We ran r²SCAN on a Mo3Mn(221) slab (Pm-3n) and found that its γ_surf is 3.01 J/m2.